Computed values

According to LAK on r2SCAN geometries, an O atom (bonded to 4 In; 3.29 Å from the defect) at an O vacancy with one H 2.0 Å away (charge -1; as H on metal; the missing O was bonded to 3 In and 1 Zn; the metals nearest to the vacant site are Zn at 1.5 Å, In at 2.0 Å, In at 2.3 Å, In at 2.8 Å and In at 3.0 Å) in a-InZnO (In:Zn = 1:1) (remark: such values missed their lab check; a learned potential made the glass; it may ionize in a larger cell; metals trap two of the electrons, and in HSE06 such forms are almost never as stable as charge +1) has a C_Q(¹⁷O) of -3.36 MHz.
According to r²SCAN, an O atom (bonded to 3 Ga and 1 Zn; 2.73 Å from the defect) at interstitial H (charge -1; as H on metal; nearest metals Ga at 1.7 Å, Ga at 1.9 Å, Ga at 2.7 Å, Ga at 3.3 Å and Ga at 3.4 Å) in amorphous Ga-Zn oxide (Ga:Zn = 5:1) (remark: such values missed their lab check; a learned potential made the glass; usually not the lowest form at this charge) has a C_Q(¹⁷O) of 3.44 MHz and an electric-field-gradient (EFG) asymmetry η of 0.45.